- TiWN3 [C2/c]: r²SCAN E_form -1.0 eV/atom
- Fe8BeCu3O16 [C2]: r2SCAN+U E_form -1.5 eV/atom
- Ge2SiP4 [R-3]: r2SCAN+rVV10 E_form -0.1 eV/atom
- Pr5GdO8 [P3m1]: r²SCAN E_form -3.4 eV/atom
- Bi2NiHfO6 [P21/m]: r2SCAN+U+rVV10 E_form -2.0 eV/atom
- RhInSb2 [P21/c]: r2SCAN+rVV10 E_form -0.4 eV/atom
- Pt3S2 [R-3m]: r2SCAN+rVV10 E_form -0.3 eV/atom
- AuSbF2 [Cmcm]: r2SCAN+rVV10 E_form -1.4 eV/atom
- Zn2CoSi [P42/mnm]: r²SCAN E_form 0.0 eV/atom
- Y2LiO2N [R3m]: r2SCAN+rVV10 E_form -2.8 eV/atom
- Zn3Sn3P4 [P-1]: r2SCAN+rVV10 E_form -0.2 eV/atom
- V2NbO6 [C2/m]: r2SCAN+U E_form -2.7 eV/atom
- CuTe [P-3m1], spin polarisation off: r2SCAN+rVV10 E_form -0.1 eV/atom [experiment: CuTe (Pmmn): formation enthalpy = -6 kcal/mol (298 K)]
- YZnGaO4 [P-1]: r²SCAN E_form -2.6 eV/atom
- TaSc2CuN4 [Fmm2]: r²SCAN E_form -1.4 eV/atom
- V4Co2BeB12 [Immm]: r²SCAN E_form -0.5 eV/atom
- Ti2SiN4 [Imma]: r²SCAN E_form -1.4 eV/atom
- V3BiO6 [Pbcm]: r2SCAN+U+rVV10 E_form -2.2 eV/atom
- FeO2 [P42/mnm]: r2SCANh E_form -1.4 eV/atom
- Cd2MgAs2 [P42/nmc]: r2SCAN+rVV10 E_form -0.3 eV/atom
- monoclinic GaAlO3 [C2/m]: r²SCAN E_form -2.7 eV/atom
- BiTeS2 [R3m], spin polarisation off: r2SCAN+rVV10 E_form -0.2 eV/atom
- Ti3MoN5 [Pmma]: r²SCAN E_form -1.4 eV/atom
- Fe3Co2 [R-3m]: r²SCAN E_form -0.2 eV/atom
- K5RbSi6B18 [P-3m1]: r²SCAN E_form -0.1 eV/atom
- Gd2Ca2O5 [P-3]: r²SCAN E_form -3.4 eV/atom
- MnVLu2C3 [Cm]: GGA-PBEsol E_form -0.5 eV/atom
- SnMn2SiO6 [P-1]: r2SCAN+U+rVV10 E_form -2.3 eV/atom
- FeCoPd14Be16 [Fm-3m]: r²SCAN E_form -0.5 eV/atom
- SnInNaO4 [Pnma]: HSE E_form -1.7 eV/atom
- HoBaLi3O4 [Pc]: r²SCAN E_form -2.6 eV/atom
- Cu3FeGaRh3O9 [P3m1]: HSE E_form -1.1 eV/atom